DFT results

compound, space group, case, method, remark, result
Ti2Ta3Hf3 intermetallic, #71, -, SevenNet-0 (machine-learned potential), without LO-TO splitting, highest zone-center phonon 172 cm-1
LiMn3C (lithium manganese carbide), #221, -, MS-PBEl, doubtful, formation energy 0.12 eV/atom
TiVCo4 intermetallic, #216, -, MACE-MPA-0 (machine-learned potential), -, formation energy -0.16 eV/atom
Mg2CoZn3 intermetallic, #166, "+1.2% shear, axes [11-20] and [1-100]", r²SCAN+rVV10, -, theoretical band gap 0.00 eV
Pt5Pd intermetallic, #123, -, DFT (r2SCAN), -, bulk modulus 257 GPa
Ba3W2O9 (barium tungsten oxide), #166, -, hybrid DFT (HSE06), -, elastic constant C33 156.8 GPa; elastic constant C44 46.47 GPa; Poisson's ratio (Hill average) 0.266; longitudinal speed of sound in a polycrystal 4.856 km/s; transverse speed of sound in a polycrystal 2.740 km/s; elastic Debye temperature 374.9 K
Pb4SnS3Se2, #139, uniaxially strained by -1% along [110], DFT (PBEsol), -, "energy relative to the unstrained cell 1.264 meV/atom; uniaxial stress, positive in tension -1.510 GPa"
MgCd3Zn2S6 (magnesium cadmium zinc sulfide), #156, -, DFT (PBEsol), without LO-TO splitting, highest zone-center phonon 381 cm-1
Mn3Rh intermetallic, #115, -, TASK, -, magnetic moment 0.00 μB/atom
NaAcFeH6, P3m1, -, DFT (PBEsol), -, bulk modulus 59 GPa
Cu3PtZn intermetallic, #15, -, DFT (r2SCAN), -, volume 12.7 Å³/atom
PN2Br5, #1, -, r²SCAN+D4, -, formation energy -0.40 eV/atom